{"formula": "Sr₂NBr", "sg": "R3̄m", "case": "on the lattice of Ba2NBr", "xc": "PBEsol", "lowest zone-center optical phonon frequency (negative if imaginary) [cm⁻¹]": 38.53, "⟨ε_∞⟩": 4.947, "polarization-averaged long-wavelength refractive index": 2.224}
{"formula": "RbGe₂AsBr₂", "sg": "P6̄m2", "xc": "r²SCAN", "lowest zone-center optical phonon frequency (negative if imaginary) [cm⁻¹]": 45.05}
{"formula": "WSSe", "case": "isolated sheet, +2% biaxial strain in its plane", "xc": "PBE", "lowest zone-center optical phonon frequency (negative if imaginary) [cm⁻¹]": 193.9}
{"formula": "HfMoS₄", "sg": "P6̄m2", "xc": "rev-vdW-DF2", "lowest zone-center optical phonon frequency (negative if imaginary) [cm⁻¹]": 23.76}
{"formula": "NbCo₄Ni₃Si₄", "sg": "Pm", "xc": "PET-OMat-S (machine-learned potential)", "lowest zone-center optical phonon frequency (negative if imaginary) [cm⁻¹]": 66.35}
{"formula": "CoNiB2", "sg": "Pmn21", "xc": "PET-OMat-S (machine-learned potential)", "lowest zone-center optical phonon frequency (negative if imaginary) [cm⁻¹]": 186.4}
{"formula": "cubic CsPbF₃", "xc": "PBEsol", "remark": "doubtful", "lowest zone-center optical phonon frequency (negative if imaginary) [cm⁻¹]": -71.38}
{"formula": "BiAsSe₂Te", "sg": "R3m", "xc": "PET-MAD-S 1.6+D3(BJ) (machine-learned potential)", "lowest zone-center optical phonon frequency (negative if imaginary) [cm⁻¹]": 43.64}
{"formula": "WMoS4", "sg": "P-6m2", "case": "-2% biaxial strain in the (0001) plane", "xc": "LDA", "lowest zone-center optical phonon frequency (negative if imaginary) [cm⁻¹]": 34.74}
{"formula": "Fe₃Ga", "sg": "Fm3̄m", "case": "on the lattice of Fe3Si", "xc": "PBEsol", "lowest zone-center optical phonon frequency (negative if imaginary) [cm⁻¹]": 241.4}
{"formula": "MgBe₂N₂", "sg": "P3̄m1", "xc": "PBEsol", "lowest zone-center optical phonon frequency (negative if imaginary) [cm⁻¹]": 325.5, "⟨ε_∞⟩": 4.663, "polarization-averaged long-wavelength refractive index": 2.159, "linear birefringence (e-ray index minus o-ray index)": 0.072}
{"formula": "Bi7AsSe4", "sg": "P3m1", "xc": "GFN1-xTB (tight binding)", "lowest zone-center optical phonon frequency (negative if imaginary) [cm⁻¹]": 20.59}